In experiments on Al2O3(H2O) (boehmite, Cmcm), the formation enthalpy is -471 kcal/mol, or -2.55 eV/atom (298 K). According to B3LYP, AlO(OH) (Pmn21) has a formation energy per atom of -2.5 eV atom⁻¹.